Calculated properties

Formula  Space group  Case  Functional  Remark  Axial ZFS D_SS from the spin-spin interaction alone [MHz]  Magnitude of the zero-field splitting parameter E (spin-spin contribution only) [MHz]
3C-SiC  F-43m  Zn on Si's site, 3C polytype, charge +1, spin 3/2, about Td symmetry  PBEsol on HSE06 geometries  such values missed their lab check; not corrected for spin contamination; values under 150 MHz may be the supercell's  0.00  0.00